We ran HSE06 hybrid DFT on a neutral Ge-on-Se antisite (site 5 of 5) in Sn3Ge2Se10 (P-3m1) (45-atom cell) and found that its density of states within about 0.4 eV of the Fermi level is 0.188 states/eV per atom.

When copper on the iron site in Fe2Co3Pt3 (Pmmm) (1 in 8) is calculated with r2SCAN+rVV10, the density of states within about 0.4 eV of the Fermi level is 0.656 states/eV per atom, the spin polarisation near the Fermi level is -59.43 %, the net spin moment of the cell is 49.98 μB and the largest spin moment on one atom is 3.301 μB.